Computed values

With r²SCAN+rVV10, we obtain for the (0001) Cu₄Se₃ surface (space group R3̄m, No. 166) a surface energy of 0.2 J/m². Calculations on the (0001) BiSnSbO₆ surface (space group P312, No. 149) with DFT-r2SCAN yield a surface energy of 0.7 J/m². Calculations on the (110) KSnAsTe surface (space group P4/mbm, No. 127) with r²SCAN+rVV10 (remark: may be polar) yield a surface energy of 0.7 J/m². With DFT-r2SCAN, we obtain for the (110) gallium monoxide surface (space group Imm2, No. 44) a surface energy of 1.1 J/m². With r²SCAN+rVV10, we obtain for the (011̄2) ZnGe₄Te₅ surface (space group P3m1, No. 156) a surface energy of 0.5 J/m². Calculations on the (0001) thallium arsenic selenide surface (space group R3m, No. 160) with r²SCAN+rVV10 yield a surface energy of 0.3 J/m². With DFT-r2SCAN, we obtain for the (101) surface of BeGeAs2 (space group I-42d) a surface energy of 1.0 J/m². Calculations on the (102) WMoSe₂S₂ surface (space group Pm, No. 6) with r²SCAN+rVV10 (remark: may be polar) yield a surface energy of 1.0 J/m². Calculations on the (011̄2) Sc₄GaGe₃O₄ surface (space group P3m1, No. 156) with DFT-r2SCAN yield a surface energy of 0.8 J/m². With DFT-r2SCAN, we obtain for the (111̄) Y₄ZrRuRhN surface (space group C2, No. 5) a surface energy of 1.4 J/m². Calculations on the (112) Pd₆PbSn surface (space group P4/mmm, No. 123) with DFT-r2SCAN yield a surface energy of 1.2 J/m². With DFT-r2SCAN, we obtain for the (101̄) MgCrCo₂P₂ surface (space group P2₁/m, No. 11) a surface energy of 1.5 J/m². With DFT-r2SCAN, we obtain for the (001) Pd₅Ag₃Au₄ surface (space group P4̄m2, No. 115) a surface energy of 1.3 J/m². Calculations on the (101) Cs₂RbBiTe₃ surface (space group Pnma, No. 62) with r²SCAN+rVV10 yield a surface energy of 0.2 J/m². Calculations on the (0001) Ba₂Cu₃ surface (space group R3̄m, No. 166) with r²SCAN+rVV10 yield a surface energy of 0.3 J/m². With DFT-r2SCAN, we obtain for the (211) surface of Sn3Ge (space group P-4m2) a surface energy of 0.7 J/m². With DFT-r2SCAN, we obtain for the (111) surface of Sr2TiTaO6 (space group Fm-3m) a surface energy of 1.6 J/m². Calculations on the (21̄1̄3) Y₆Sc₇Te₁₄ surface (space group R3̄, No. 148) with DFT-r2SCAN yield a surface energy of 0.4 J/m². With DFT-r2SCAN, we obtain for the (101) Mg₃W₂Mo₃N₁₀ surface (space group Cmcm, No. 63) a surface energy of 1.4 J/m². With DFT-r2SCAN, we obtain for the (203̄) ZnCoMn₅N₇ surface (space group Cm, No. 8) a surface energy of 0.9 J/m². Calculations on the (101̄4) ilmenite magnesium metastannate surface with DFT-r2SCAN yield a surface energy of 1.3 J/m². With r²SCAN+rVV10, we obtain for the (001) Sc₂Cd₂O surface (space group P4/nmm, No. 129) a surface energy of 1.3 J/m². Calculations on the (201) surface of Ni3Ge (space group Pmmn) (no spin) with DFT-r2SCAN yield a surface energy of 1.8 J/m². Calculations on the (110) LiSb₃O₈ surface (space group P2₁/c, No. 14) with DFT-r2SCAN (remark: may be polar) yield a surface energy of 1.5 J/m².